DFT results

crystal & case & theory & remark & Fermi contact term for ⁶⁹Ga [MHz] & b(⁶⁹Ga) (axial hf term, A∥ = a + 2b) [MHz] \\
\hline
hexagonal GaN & Mo_i defect, charge +3, spin 3/2, about Cs symmetry, nucleus: Ga with 4 N at 1.93 to 2.00 Å, 3.68 Å from the atom with the most spin, mean of 2 alike & DD-PBE0 on HSE06 geometries & the isotropic part lacks core polarization & 16.7 & 1.46 \\